Calculated properties

Within HSE06+D3, a 2D slab of monoclinic Hf3Se8Sn (space group P2/m, monoclinic) (2L) is found to have a mean nearest-neighbor separation of 2.668 Å, a separation of the outermost nuclei along the surface normal of 9.516 Å and an average interlayer distance d of 6.378 Å. Within GGA-PBEsol, a (001) film of ScNiAl2 (about 13 Å thick, with Ga for the outermost Al) is found to have a mean nearest-neighbor separation of 2.471 Å, a separation of the outermost nuclei along the surface normal of 12.27 Å and a nearest-neighbor distance between a substituted site and the rest of the film of 2.430 Å. Within r²SCAN, the (001) surface of Nb5Se4 (space group I4/m) (6.8 Å film) is found to have a mean nearest-neighbor separation of 2.617 Å, a film thickness t from the outermost nuclear positions of 5.583 Å and a smallest interatomic separation of 2.590 Å. The (11-20) surface of rhombohedral Ni2PdPt (space group R-3m, rhombohedral) (8.0 Å thick) was studied in GGA-PBEsol, where its mean nearest-neighbor separation equals 2.497 Å, its film thickness t from the outermost nuclear positions equals 6.698 Å and its smallest interatomic separation equals 2.425 Å.